crystal & space group & theory & result \\
\hline
Zn$_{2}$Rh$_{4}$TiSi & P4/mmm & DFT (r2SCAN) & C11 341 GPa; C12 145 GPa; C13 188 GPa; C33 282 GPa; C44 97.6 GPa; C66 101 GPa \\
Cu$_{2}$Ni$_{9}$Co & P4/mmm & DFT (r2SCAN) & V/N 11 Å³/atom \\
Al$_{6}$Au$_{3}$La$_{2}$ & P$\bar{6}$2m & DFT (r2SCAN) & plasma frequency 3.53 eV; root mean square (RMS) electron velocity on the Fermi surface 4.23 ×10⁵ m/s; ρλ 18.9 ×10⁻¹⁶ Ω m²; minimum unscreened plasma frequency 2.78 eV; Drude plasma energy (maximum over directions) 4.68 eV; resistivity–mean free path product along the best axis 9.58 ×10⁻¹⁶ Ω m² \\
Al$_{2}$Fe$_{7}$Y$_{3}$ & R$\bar{3}$m & DFT (r2SCAN) & d$_{NN}$(Fe–Al) 2.54 Å; first-neighbor distance r(Fe–Fe) 2.54 Å; d$_{NN}$(Y–Fe) 2.98 Å; d$_{NN}$(Y–Al) 3.02 Å \\